Simulation summary

[PBEsol] Mg₂AsBr in R3m, rhombohedral, external pressure of 2 GPa: average volume per atom = 27 Å^3/atom
[HSE06@PBE] GaB₂N₃ in Imm2, orthorhombic, (001) in-plane biaxial strain of -1.6%: calculated smallest direct gap = 4.646 eV